compound, case, theory, remark, initial-state chemical shift of the Zn 1s binding energy from its mean in the defect-free film [eV], "Zn 1s binding energy shift without final-state effects, relative to the same atom in the absence of the defect [eV]"
amorphous phase of In-Ga-Zn-O with 1:1:4 cation stoichiometry, "Zn atom (bonded to 4 O; 3.13 Å from the defect) at interstitial H (charge -1; as a hydroxyl; nearest metals In at 2.5 Å, Zn at 2.7 Å, Zn at 2.7 Å, Zn at 2.7 Å and Zn at 2.7 Å)", r²SCAN, "not checked against measurements; a learned potential made the glass; metals trap two of the electrons, and in HSE06 such forms are almost never as stable as charge +1; includes a lasting rearrangement of the glass; without the cell's charged background, about 0.2 eV higher per unit of positive charge; with the core hole its sign may differ", -0.05, -0.27
amorphous phase of In-Ga-Zn-O with 4:2:3 cation stoichiometry, "Zn atom (bonded to 5 O; 3.13 Å from the defect) at interstitial H (charge +1; as a hydroxyl; nearest metals Ga at 2.5 Å, In at 2.5 Å, In at 2.6 Å, Ga at 2.7 Å and In at 2.8 Å)", r²SCAN, "not checked against measurements; a learned potential made the glass; without the cell's charged background, about 0.2 eV higher per unit of positive charge; with the core hole its sign may differ", -0.08, 0.00
low-density a-InGaZnO₄ model with ρ = 5.24 g·cm⁻³, "Zn atom (bonded to 4 O; 2.72 Å from the defect) at an O vacancy holding one H (charge -1; as H on metal; the missing O was bonded to 1 In, 1 Ga and 1 Zn; nearest metals Ga at 1.8 Å, Zn at 2.1 Å, In at 2.3 Å, Zn at 2.9 Å and Zn at 3.2 Å)", r²SCAN, "not checked against measurements; a learned potential made the glass; it may ionize in a larger cell; metals trap two of the electrons, and in HSE06 such forms are almost never as stable as charge +1; without the cell's charged background, about 0.2 eV higher per unit of positive charge; with the core hole its sign may differ", 0.42, 0.16
a-InZnO (In:Zn = 1:1), "Zn atom (bonded to 4 O; 3.32 Å from the defect) at an O vacancy (charge 0; the missing O was bonded to 3 In; nearest metals In at 1.8 Å, In at 1.9 Å, In at 2.7 Å, Zn at 3.0 Å and Zn at 3.3 Å)", r²SCAN, not checked against measurements; a learned potential made the glass; with the core hole its sign may differ, 0.28, 0.04
amorphous phase of In-Ga-Zn-O with 1:2:1 cation stoichiometry, "Zn atom (bonded to 4 O; 3.82 Å from the defect) at an O vacancy (charge 0; the missing O was bonded to 1 In, 2 Ga and 1 Zn; nearest metals In at 1.4 Å, Ga at 1.8 Å, Zn at 2.5 Å, Ga at 2.5 Å and Ga at 3.5 Å)", r²SCAN, not checked against measurements; a learned potential made the glass; with the core hole its sign may differ, 0.26, 0.10
amorphous phase of In-Ga-Zn-O with 1:3:6 cation stoichiometry, "Zn atom (bonded to 4 O; 3.68 Å from the defect) at interstitial H (charge +1; as a hydroxyl; nearest metals Zn at 2.4 Å, Ga at 2.5 Å, Zn at 2.6 Å, Zn at 2.8 Å and Zn at 2.9 Å)", r²SCAN, "not checked against measurements; a learned potential made the glass; without the cell's charged background, about 0.2 eV higher per unit of positive charge; with the core hole its sign may differ", 0.24, 0.12
amorphous In-Ga-Zn oxide (In:Ga:Zn = 3:1:2), "Zn atom (bonded to 4 O; 3.88 Å from the defect) at an O vacancy (charge 0; the missing O was bonded to 1 In, 1 Ga and 2 Zn; nearest metals In at 1.4 Å, Zn at 1.8 Å, Zn at 2.6 Å, Ga at 3.0 Å and Ga at 3.6 Å)", r²SCAN, not checked against measurements; a learned potential made the glass; with the core hole its sign may differ, 0.13, -0.14
amorphous phase of In-Ga-Zn-O with 1:1:2 cation stoichiometry, "Zn atom (bonded to 5 O; 2.50 Å from the defect) at interstitial H (charge -1; as a hydroxyl; nearest metals Zn at 2.4 Å, Zn at 2.5 Å, In at 2.7 Å, Zn at 2.8 Å and Zn at 3.3 Å)", r²SCAN, "not checked against measurements; a learned potential made the glass; metals trap two of the electrons, and in HSE06 such forms are almost never as stable as charge +1; includes a lasting rearrangement of the glass; without the cell's charged background, about 0.2 eV higher per unit of positive charge; with the core hole its sign may differ", 0.21, 0.17